First-principles data

formula  case  functional  remark  N 1s BE (vs. E_vac of the adsorbate-free surface, one-point calibration to experiment) [eV]  N 1s chemical shift referenced to the substrate's own N 1s line [eV]
(0001) surface of β-Si3N4 with NH2 and NH coverages of 6.0 and 6.0 nm⁻²  surface N atom (bonded to H and Si, and to Si of the adsorbate; donating an H bond to N; level with the adsorbate-free surface's top heavy atom) beside the adsorbed product of the step N-H* + Si2Cl6 → N-Si(SiCl3)Cl2* + HCl (SiCl3 = trichlorosilyl), at a coverage of 0.67/nm²  HSE06 ΔSCF on r2SCAN+rVV10 geometries  its lab check passed, but had no case like this; the product may have lower forms  401.76  1.33